First-principles data

Task: estimate the a mean-field microkinetic model on optB88-vdW//rev-vdW-DF2 (worse than guessing on published processes) result for thermal atomic layer deposition of Rh on the (211) face of rhodium from (η5-cyclopentadienyl)bis(η2-ethene)rhodium and then HCOOH (doses: 10 Pa for 2 s then 100 Pa for 10 s, with 5 s purges) (remark: this model missed its lab check; every site acts as a step edge in the model; the precursor already loosens a ligand as it lands; the model has no sink for the precursor's carbon, so any that stays limits growth; self-limited growth).
Answer: net Rh deposition per ALD cycle at 400 °C 2.1 atoms/nm²